Formula; Space group; Case; Method; Average DOS within approximately ±0.4 eV of the Fermi level [states/eV per atom]
Hf2Cr3Mn; R-3m; neutral hafnium vacancy defect (Vac_Hf), 24 atoms/cell; r2SCAN meta-GGA; 0.896